We ran DFT (PBEsol) on ordered Sc0.5Al0.5N (Pmc2_1, no. 26) (remark: doubtful) and found that its shear modulus (Hill average) is 48.46 GPa, its Young's modulus (Hill average) is 129.3 GPa, its Poisson's ratio (Hill average) is 0.334, its longitudinal speed of sound in a polycrystal is 7.403 km/s, its transverse speed of sound in a polycrystal is 3.697 km/s and its elastic Debye temperature is 543.9 K.

We ran SevenNet-l3i5 (machine-learned potential) on MgYIr4 (F-43m, no. 216) and found that its shear modulus (Hill average) is 48.10 GPa, its Young's modulus (Hill average) is 133.4 GPa, its elastic constant C11 is 235.6 GPa, its elastic constant C12 is 176.4 GPa, its elastic constant C44 is 66.62 GPa and its Poisson's ratio (Hill average) is 0.387.

When Ag4Zn3 (P6/mmm, no. 191) is calculated with PET-MAD-S 1.6 (machine-learned potential), the shear modulus (Hill average) is 21.25 GPa, the Young's modulus (Hill average) is 58.68 GPa, the elastic constant C11 is 138.1 GPa, the elastic constant C12 is 62.26 GPa, the elastic constant C13 is 43.88 GPa and the elastic constant C33 is 163.1 GPa.

When ZnGa2Se4 (Fd-3m, no. 227) is calculated with MACE-MPA-0+D3(BJ) (machine-learned potential), the shear modulus (Hill average) is 26.49 GPa, the Young's modulus (Hill average) is 71.33 GPa, the elastic constant C11 is 93.37 GPa, the elastic constant C12 is 69.20 GPa, the elastic constant C44 is 44.48 GPa and the Poisson's ratio (Hill average) is 0.346.

When ordered Sc0.25In0.25Al0.5N (C2/m, no. 12) is calculated with PET-OMat-S (machine-learned potential), the shear modulus (Hill average) is 132.1 GPa, the Young's modulus (Hill average) is 324.6 GPa, the Poisson's ratio (Hill average) is 0.228, the longitudinal speed of sound in a polycrystal is 8.314 km/s, the transverse speed of sound in a polycrystal is 4.933 km/s and the elastic Debye temperature is 747.2 K.

We ran DFT (PBEsol) on Ba2GeNAs (P2_1/m, no. 11) and found that its shear modulus (Hill average) is 21.68 GPa, its Young's modulus (Hill average) is 55.97 GPa, its Poisson's ratio (Hill average) is 0.291, its longitudinal speed of sound in a polycrystal is 3.625 km/s, its transverse speed of sound in a polycrystal is 1.968 km/s and its elastic Debye temperature is 221.0 K.

We ran SevenNet-l3i5 (machine-learned potential) on AgAuCu2In8 (I4/mmm) and found that its shear modulus (Hill average) is 10.76 GPa, its Young's modulus (Hill average) is 30.23 GPa, its highest zone-centre vibration of the computed cell is 137.9 cm⁻¹, its energy of mixing from AuCuIn4 and AgCuIn4 in the P4/mmm structure is -0.788 meV/atom, its Poisson's ratio (Hill average) is 0.405 and its longitudinal speed of sound in a polycrystal is 2.918 km/s.

We ran DFT (PBEsol) on CoPTe (Pca2_1, no. 29) and found that its shear modulus (Hill average) is 98.93 GPa, its Young's modulus (Hill average) is 239.9 GPa, its Poisson's ratio (Hill average) is 0.212, its longitudinal speed of sound in a polycrystal is 6.021 km/s and its transverse speed of sound in a polycrystal is 3.638 km/s.